{"formula": "NbCu₂", "sg": "#139", "xc": "SG4", "remark": "without LO-TO splitting", "top zone-centre optical mode [cm⁻¹]": 229}